{"compound": "hexagonal RbSrSb (rubidium strontium antimonide)", "space_group": "P6₃/mmc", "system": "lattice parameters set to KSrSb values", "method": "DFT (LDA)", "bulk modulus [GPa]": 36}
{"compound": "trigonal Mo-Ir-Rh-Al compound Mo₄IrRhAl₆", "space_group": "P3̄m1", "method": "PET-OMAD-S (machine-learned potential)", "bulk modulus [GPa]": 198}